CoCp2 adsorbed on α-cristobalite SiO2(101) with 4.9 Si-CH3 per nm², coverage 0.61 per nm², intact by RPBE-D3//r2SCAN+rVV10 (remark: not checked against measurements) -> electronic adsorption energy ΔE_ads, exothermic negative -0.51 eV
gas-phase reaction Al(CH3CH(CH3)O)(C2H5)2 → AlH(CH3CH(CH3)O)(C2H5) + C2H4 by CCSD(T)//PBE0-D3(BJ) (remark: the same calculation in ωB97M-V missed its lab check) -> enthalpy of reaction at 298 K 115.2 kJ mol⁻¹
polar o-phase (Pca21) HfO2 (111) film with 5 layers of metal ions and vacuum on both sides, polar along c, each face carrying 1 H2O per 45 Å² cell, with 1 H⁺ fewer on the positive face and 1 more on the negative face by r2SCAN+rVV10 (remark: the same calculation in HSE06 missed its lab check; sensitive to the arrangement of H; the k-mesh can miss a band edge) -> ionisation energy I from bulk Ev at the surface with positive bound charge 7.02 eV, ionization energy (IE) from the bulk VBM at the face with negative polarization charge 6.38 eV
O-vacancy defect near the interface of an amorphous HfO2 film on amorphous Al2O3, 0.9 Å into the amorphous Al2O3 from interface 1, total charge +2, reaction: H in the O vacancy + H on a nearby anion → the vacancy + H2 by r2SCAN + harmonic transition-state theory (remark: one path at one site in one model; the reactants have a lower arrangement; only H's modes are counted, with one too many at the saddle; no tunnelling; not checked against measurements) -> H/D KIE for the forward step at 125 °C 1.0, H/D KIE for the forward step at 400 °C 1.0
aqueous cleavage of the Ge-Si bond of GeH-Si at a corner of a ten-atom cage cut from silicon and capped with H, as on a (111) face, with Si elsewhere (a cluster model of SiGe) by F⁻, with 3 extra water molecules treated explicitly, 1 mol L⁻¹ etchant, direct pathway involving no adduct by LC-ωPBE-D3(BJ)/SMD//B3LYP-D4 (remark: this method missed its lab check; the change with temperature is unreliable; ωB97M-V's barriers for Ge and SiGe are far above those from measured etch rates) -> decadic logarithm of the Eyring–Polanyi rate per bond in s⁻¹ at 80 °C with etchant at 1 mol dm⁻³ -16.7
wurtzite ZnO, complex of a Zn vacancy and N substituting for O, charge -2, spin 1/2, about Cs symmetry, nucleus: Zn with 1 N at 1.90 Å and 3 O at 1.98 to 2.03 Å, 1.9 Å from the atom with the most spin, mean of 2 alike by DD-PBE0 on HSE06 geometries -> ⁶⁷Zn electric quadrupole coupling e²qQ/h -23.3 MHz, ∫(ρ↑ − ρ↓) dV over the atom's Voronoi cell 0.013 electrons
amorphous phase of In-Ga-Zn-O with 3:2:1 cation stoichiometry, O atom (bonded to 1 In, 1 Ga and 2 Zn; 3.61 Å from the defect) at interstitial H (charge -1; as H on metal; nearest metals Zn at 1.8 Å, In at 1.9 Å, Ga at 2.9 Å, Zn at 3.1 Å and In at 3.1 Å) by r²SCAN (remark: not checked against measurements; a learned potential made the glass; usually not the lowest form at this charge; without the cell's charged background, about 0.2 eV higher per unit of positive charge; with the core hole its sign may differ) -> O 1s binding energy shift in the initial-state approximation, relative to the O mean in the pristine film -0.18 eV, initial-state contribution to the O 1s binding energy shift, referenced to the same atom with no defect present -0.10 eV
Ir [Fm-3m, #225], freestanding 1.11-nm-thick (111)-oriented thin film, slab of 5 atomic layers, ordered Cl adlayer (7.8 atoms/nm²) on the top surface, 300 K, transport along [10-1] by r²SCAN (remark: not checked against measurements; the adsorbed atoms are so close that they probably repel and overlap; for the clean film: its moments are unsure) -> ballistic conductance ratio G/G_clean (same crystallographic direction) 0.820